formula  space group  theory  result
HoAuPb  F4̄3m  DFT (r2SCAN)  Ho 5d partial density of states at the Fermi level per eV per Ho atom 0.070; Au 5d partial density of states at the Fermi level per eV per Au atom 0.005; Pb 6s partial density of states at the Fermi level per eV per Pb atom 0.00; Pb 6p partial density of states at the Fermi level per eV per Pb atom 0.021
Mg₂ZrFe₉  R3̄m  DFT (r2SCAN)  Zr 4d partial density of states at the Fermi level per eV per Zr atom 0.46; Fe 3d partial density of states at the Fermi level per eV per Fe atom 0.57
Au₃In  I4/mmm  DFT (r2SCAN)  Au 5d partial density of states at the Fermi level per eV per Au atom 0.080; In 5s partial density of states at the Fermi level per eV per In atom 0.15; In 5p partial density of states at the Fermi level per eV per In atom 0.37
La₆RuIr₂  P2₁/c  DFT (r2SCAN)  La 5d partial density of states at the Fermi level per eV per La atom 0.88; La 4f partial density of states at the Fermi level per eV per La atom 0.076; Ru 4d partial density of states at the Fermi level per eV per Ru atom 0.24; Ir 5d partial density of states at the Fermi level per eV per Ir atom 0.18
Au₃InAl  P2₁/m  DFT (r2SCAN)  Au 5d partial density of states at the Fermi level per eV per Au atom 0.071; In 5s partial density of states at the Fermi level per eV per In atom 0.14; In 5p partial density of states at the Fermi level per eV per In atom 0.28; Al 3p partial density of states at the Fermi level per eV per Al atom 0.24
Y₂TiZnAs₂O₂  P4̄m2  DFT (r2SCAN)  Y 4d partial density of states at the Fermi level per eV per Y atom 0.19; Ti 3d partial density of states at the Fermi level per eV per Ti atom 1.75; Zn 3d partial density of states at the Fermi level per eV per Zn atom 0.018; As 4s partial density of states at the Fermi level per eV per As atom 0.003; As 4p partial density of states at the Fermi level per eV per As atom 0.24; O 2p partial density of states at the Fermi level per eV per O atom 0.031
MoIr₂Ge₃  Pmc2₁  DFT (r2SCAN)  Mo 4d partial density of states at the Fermi level per eV per Mo atom 1.61; Ir 5d partial density of states at the Fermi level per eV per Ir atom 0.98; Ge 4s partial density of states at the Fermi level per eV per Ge atom 0.027; Ge 4p partial density of states at the Fermi level per eV per Ge atom 0.24
La₆Ru₂Ir  C2/m  DFT (r2SCAN)  La 5d partial density of states at the Fermi level per eV per La atom 0.78; La 4f partial density of states at the Fermi level per eV per La atom 0.074; Ru 4d partial density of states at the Fermi level per eV per Ru atom 0.40; Ir 5d partial density of states at the Fermi level per eV per Ir atom 0.19
Ag3GaAl3  P63/m  DFT (r2SCAN)  Ag 4d partial density of states at the Fermi level per eV per Ag atom 0.074; Ga 4s partial density of states at the Fermi level per eV per Ga atom 0.26; Ga 4p partial density of states at the Fermi level per eV per Ga atom 0.25; Al 3p partial density of states at the Fermi level per eV per Al atom 0.24
Cu₅ZnGe  C2/c  DFT (r2SCAN)  Cu 3d partial density of states at the Fermi level per eV per Cu atom 0.091; Zn 3d partial density of states at the Fermi level per eV per Zn atom 0.007; Ge 4s partial density of states at the Fermi level per eV per Ge atom 0.063; Ge 4p partial density of states at the Fermi level per eV per Ge atom 0.44
TiRh₅Ga₂  I4/mmm  DFT (r2SCAN)  Ti 3d partial density of states at the Fermi level per eV per Ti atom 0.42; Rh 4d partial density of states at the Fermi level per eV per Rh atom 0.87; Ga 4s partial density of states at the Fermi level per eV per Ga atom 0.017; Ga 4p partial density of states at the Fermi level per eV per Ga atom 0.11
SrIrZn₂  Cmcm  DFT (r2SCAN)  Sr 4d partial density of states at the Fermi level per eV per Sr atom 0.59; Ir 5d partial density of states at the Fermi level per eV per Ir atom 0.60; Zn 3d partial density of states at the Fermi level per eV per Zn atom 0.016
ZrCo₂RuB  P4/mmm  DFT (r2SCAN)  Zr 4d partial density of states at the Fermi level per eV per Zr atom 0.068; Co 3d partial density of states at the Fermi level per eV per Co atom 0.62; Ru 4d partial density of states at the Fermi level per eV per Ru atom 0.45; B 2p partial density of states at the Fermi level per eV per B atom 0.039
Y₃Pd₂Zn  P3̄m1  DFT (r2SCAN)  Y 4d partial density of states at the Fermi level per eV per Y atom 0.70; Pd 4d partial density of states at the Fermi level per eV per Pd atom 0.21; Zn 3d partial density of states at the Fermi level per eV per Zn atom 0.010
Zr₃TiCo₃  C2/m  DFT (r2SCAN)  Zr 4d partial density of states at the Fermi level per eV per Zr atom 0.66; Ti 3d partial density of states at the Fermi level per eV per Ti atom 0.47; Co 3d partial density of states at the Fermi level per eV per Co atom 0.58
V2Te  P4/nmm  r2SCAN+rVV10  V 3d partial density of states at the Fermi level per eV per V atom 0.69; Te 5s partial density of states at the Fermi level per eV per Te atom 0.016; Te 5p partial density of states at the Fermi level per eV per Te atom 0.18
Y₃Mg₃CuAuAl  P6̄  DFT (r2SCAN)  Y 4d partial density of states at the Fermi level per eV per Y atom 1.01; Cu 3d partial density of states at the Fermi level per eV per Cu atom 0.049; Au 5d partial density of states at the Fermi level per eV per Au atom 0.055; Al 3p partial density of states at the Fermi level per eV per Al atom 0.53
Sc₂Mg₃Cu₂  Cmmm  DFT (r2SCAN)  Sc 3d partial density of states at the Fermi level per eV per Sc atom 1.12; Cu 3d partial density of states at the Fermi level per eV per Cu atom 0.070
Nd₅Ga₃  I4/mcm  DFT (r2SCAN)  Nd 5d partial density of states at the Fermi level per eV per Nd atom 1.20; Ga 4s partial density of states at the Fermi level per eV per Ga atom 0.028; Ga 4p partial density of states at the Fermi level per eV per Ga atom 0.43
YPdAgAu  F-43m  DFT (r2SCAN)  Y 4d partial density of states at the Fermi level per eV per Y atom 0.64; Pd 4d partial density of states at the Fermi level per eV per Pd atom 0.14; Ag 4d partial density of states at the Fermi level per eV per Ag atom 0.040; Au 5d partial density of states at the Fermi level per eV per Au atom 0.067
Cr₂RhC  R3m  DFT (r2SCAN)  Cr 3d partial density of states at the Fermi level per eV per Cr atom 1.11; Rh 4d partial density of states at the Fermi level per eV per Rh atom 0.77; C 2p partial density of states at the Fermi level per eV per C atom 0.14
RhZn₂  Cmcm  DFT (r2SCAN)  Rh 4d partial density of states at the Fermi level per eV per Rh atom 0.27; Zn 3d partial density of states at the Fermi level per eV per Zn atom 0.008
Cu₃AuAl₂  C2/m  DFT (r2SCAN)  Cu 3d partial density of states at the Fermi level per eV per Cu atom 0.073; Au 5d partial density of states at the Fermi level per eV per Au atom 0.061; Al 3p partial density of states at the Fermi level per eV per Al atom 0.26
La₂MgPt₆B  R3̄m  DFT (r2SCAN)  La 5d partial density of states at the Fermi level per eV per La atom 0.37; La 4f partial density of states at the Fermi level per eV per La atom 0.038; Pt 5d partial density of states at the Fermi level per eV per Pt atom 0.12; B 2p partial density of states at the Fermi level per eV per B atom 0.25
ordered SnSe₀.₈S₀.₂  I4/mmm  r2SCAN+rVV10  Sn 5s partial density of states at the Fermi level per eV per Sn atom 0.002; Sn 5p partial density of states at the Fermi level per eV per Sn atom 0.015; Se 4p partial density of states at the Fermi level per eV per Se atom 0.004; S 3p partial density of states at the Fermi level per eV per S atom 0.003
Cs₆Au₂O  P2₁/c  DFT (r2SCAN)  Au 5d partial density of states at the Fermi level per eV per Au atom 0.005; O 2p partial density of states at the Fermi level per eV per O atom 0.12
Cu₅Zn₃  P4/mmm  DFT (r2SCAN)  Cu 3d partial density of states at the Fermi level per eV per Cu atom 0.078; Zn 3d partial density of states at the Fermi level per eV per Zn atom 0.007
Ag₂Br₄Cl  C2/m  r2SCAN+rVV10  Ag 4d partial density of states at the Fermi level per eV per Ag atom 0.29; Br 4p partial density of states at the Fermi level per eV per Br atom 0.24; Cl 3p partial density of states at the Fermi level per eV per Cl atom 0.28
La₃Pt₄Sn₄  Immm  DFT (r2SCAN)  La 5d partial density of states at the Fermi level per eV per La atom 0.74; La 4f partial density of states at the Fermi level per eV per La atom 0.086; Pt 5d partial density of states at the Fermi level per eV per Pt atom 0.30; Sn 5s partial density of states at the Fermi level per eV per Sn atom 0.029; Sn 5p partial density of states at the Fermi level per eV per Sn atom 0.45
Mg₃CuGe₂  Pnma  DFT (r2SCAN)  Cu 3d partial density of states at the Fermi level per eV per Cu atom 0.12; Ge 4s partial density of states at the Fermi level per eV per Ge atom 0.026; Ge 4p partial density of states at the Fermi level per eV per Ge atom 0.72
Ca₃Ni₂Ge₈  Cmmm  DFT (r2SCAN)  Ca 3d partial density of states at the Fermi level per eV per Ca atom 0.20; Ni 3d partial density of states at the Fermi level per eV per Ni atom 0.38; Ge 4s partial density of states at the Fermi level per eV per Ge atom 0.057; Ge 4p partial density of states at the Fermi level per eV per Ge atom 0.25
Y₂Rh₃Ir₃B₄  P2/m  DFT (r2SCAN)  Y 4d partial density of states at the Fermi level per eV per Y atom 0.27; Rh 4d partial density of states at the Fermi level per eV per Rh atom 0.38; Ir 5d partial density of states at the Fermi level per eV per Ir atom 0.39; B 2p partial density of states at the Fermi level per eV per B atom 0.17